{"compound": "Cu2Ac2O5", "space_group": "No. 55", "method": "r2SCAN+U", "formation energy from the elements [eV/atom]": -2.45}